Calculated properties

At the r²SCAN level, trigonal SnCd₂Se₂Te (space group P3m1, trigonal) (pressurized to 1.5 GPa) shows a density of states within about 0.2 eV of the Fermi energy of 0.110 states/eV per atom. At the LDA level, PtZn2 (space group Fm-3m) shows a density of states within about 0.2 eV of the Fermi energy of 0.291 states/eV per atom and an average band velocity magnitude at EF of 10.36 10⁵ m/s. At the PBE level, rhombohedral Co₃Cu (space group R-3m, rhombohedral) shows a density of states within about 0.2 eV of the Fermi energy of 1.020 states/eV per atom, an average band velocity magnitude at EF of 2.983 10⁵ m/s, a spin polarisation near the Fermi level of -68.80 % and a largest atomic spin magnetic moment of 1.668 μ_B. According to PBE, orthorhombic InCu₂ (space group Amm2, orthorhombic) has a density of states within about 0.2 eV of the Fermi energy of 0.298 states/eV per atom. At the r²SCAN level, trigonal CuPt₂Co₅ (space group P3m1, trigonal) (+1.5% biaxial strain parallel to (0001), zero out-of-plane strain) shows a density of states within about 0.2 eV of the Fermi energy of 0.824 states/eV per atom, a spin polarisation near the Fermi level of -64.69 % and a largest atomic spin magnetic moment of 2.089 μ_B. According to LDA, hexagonal SnCu₃ (space group P6₃/mmc, hexagonal) (+1.5% [1-100] uniaxial strain) (remark: doubtful) has a density of states within about 0.2 eV of the Fermi energy of 0.283 states/eV per atom. According to PBEsol, rhombohedral Mn₂PCl (space group R-3m, rhombohedral) (remark: not the ground state) has a density of states within about 0.2 eV of the Fermi energy of 0.608 states/eV per atom, an average band velocity magnitude at EF of 2.714 10⁵ m/s, a spin polarisation near the Fermi level of -18.91 % and a largest atomic spin magnetic moment of 2.641 μ_B. According to PBEsol, WSi2 (space group P6/mmm) has a density of states within about 0.2 eV of the Fermi energy of 0.424 states/eV per atom, an average band velocity magnitude at EF of 7.785 10⁵ m/s and an energy difference ΔE with respect to the P6222 phase of 617.5 meV per atom. According to PBEsol, orthorhombic NiPtGeSi (space group Pmn2₁, orthorhombic) (using the PtPdGeSi cell parameters) has a density of states within about 0.2 eV of the Fermi energy of 0.328 states/eV per atom. According to PBE, CuO (space group P42/mmc) has a density of states within about 0.2 eV of the Fermi energy of 0.563 states/eV per atom and an average band velocity magnitude at EF of 2.927 10⁵ m/s. At the rev-vdW-DF2 level, monoclinic TaScP₂Cl₂ (space group P2/m, monoclinic) shows a density of states within about 0.2 eV of the Fermi energy of 0.291 states/eV per atom. According to PBE+SOC, trigonal SnSi₂Ge₃ (space group P3m1, trigonal) (+2.4% [1-100] uniaxial strain) has a density of states within about 0.2 eV of the Fermi energy of 0.031 states/eV per atom. At the LDA level, cubic Al₂CrMn (space group Fm-3m, cubic) (using the MnCrGa₂ cell parameters) shows a density of states within about 0.2 eV of the Fermi energy of 0.721 states/eV per atom, an average band velocity magnitude at EF of 3.224 10⁵ m/s, a spin polarisation near the Fermi level of -44.14 % and a largest atomic spin magnetic moment of 2.137 μ_B. According to PBEsol, monoclinic Sn₂Cu₃Ag₃ (space group Pm, monoclinic) (ε_biax = +1.5% in the (001) plane) has a density of states within about 0.2 eV of the Fermi energy of 0.250 states/eV per atom, an elastic strain energy of 1.590 meV per atom and a mean in-plane normal stress in the tension-positive convention of 0.764 GPa. At the LAK level, rhombohedral ZrSi₄C₃Ge₂ (space group R3m, rhombohedral) (pressurized to 8 GPa) shows a density of states within about 0.2 eV of the Fermi energy of 0.199 states/eV per atom. At the r²SCAN level, B32 GaLi shows a density of states within about 0.2 eV of the Fermi energy of 0.133 states/eV per atom. At the LDA level, trigonal WNbSSe₃ (space group P3m1, trigonal) (ε_biax = +3% in the (0001) plane) shows a density of states within about 0.2 eV of the Fermi energy of 0.510 states/eV per atom. At the PBEsol level, rock-salt scandium nitride (space group Fm-3m, cubic) shows a density of states within about 0.2 eV of the Fermi energy of 0.025 states/eV per atom. At the vdW-DF-cx level, TiAl (space group P4/nmm) (-1% uniaxial strain along [100]) shows a density of states within about 0.2 eV of the Fermi energy of 0.919 states/eV per atom, an average band velocity magnitude at EF of 2.705 10⁵ m/s, an elastic strain energy of 0.750 meV per atom and a stress along the uniaxial loading direction (positive for tension) of -1.581 GPa. At the PBE level, a sheet of TaWSe4 shows a density of states within about 0.2 eV of the Fermi energy of 0.554 states/eV per atom. At the PBE level, Heusler Co₂ZnGe (remark: doubtful) shows a density of states within about 0.2 eV of the Fermi energy of 0.645 states/eV per atom. According to PBE, orthorhombic platinum silicide (space group Pnma, orthorhombic) (ε_biax = +1.2% in the (001) plane) has a density of states within about 0.2 eV of the Fermi energy of 0.241 states/eV per atom, an elastic strain energy of 3.318 meV per atom and a mean in-plane normal stress in the tension-positive convention of 2.962 GPa. According to SCAN, trigonal Pb₃Si₅ (space group P3m1, trigonal) has a density of states within about 0.2 eV of the Fermi energy of 0.237 states/eV per atom. At the PBE level, rhombohedral RuTa (space group R-3m, rhombohedral) shows a density of states within about 0.2 eV of the Fermi energy of 1.178 states/eV per atom and an average band velocity magnitude at EF of 4.248 10⁵ m/s.